{"formula": "Fe4N", "sg": "Pm-3m, #221", "xc": "MACE-MPA-0 (machine-learned potential)", "energy relative to the P-43m phase [meV per atom]": -235.2}